compound & case & method & remark & Ge 3d5/2 XPS binding energy referred to the vacuum level of the surface before adsorption and calibrated to a single measured peak [eV] & Ge 3d5/2 binding energy shift relative to the substrate peak [eV] & ΔBE_initial(Ge 3d5/2) vs. substrate peak [eV] & final-state contribution to the Ge 3d5/2 core-level shift relative to the substrate peak [eV] \\
\hline
bare Ge(100), with buckled dimers (p(2×2)) & surface Ge atom (bonded to 3 Ge, and to Si of the adsorbate; 0.5 Å below the adsorbate-free surface's top heavy atom) beside reacted SiCl4 (split into Cl3Si (on Ge) and Cl (on Ge)), coverage 0.78 per nm² & r²SCAN ΔSCF on r²SCAN+rVV10 geometries & its lab check passed, but had no case like this; a 3p hole stands in for the 3d one; other products may be lower & 33.91 & 0.12 & 0.02 & 0.10 \\